First-principles data

PET-MAD-S 1.6 (machine-learned potential) predicts that Al4TaTi [#38] has a bulk modulus of 115 GPa.
SevenNet-l3i5 (machine-learned potential) gives Cu2AlB2 [Cmmm] a bulk modulus of 172 GPa.